## the gas-phase oxygen transfer WCp2 + N2O → WOCp2 + N2
PW6B95-D3(BJ)//ωB97X-D3(BJ) results
remark: the same calculation in ωB97M-V missed its lab check on activation energies; strong spin-orbit coupling is left out; a far lower saddle may exist
ΔH‡ (298 K, triplet path, vs. separated reactants): 47.3 kJ/mol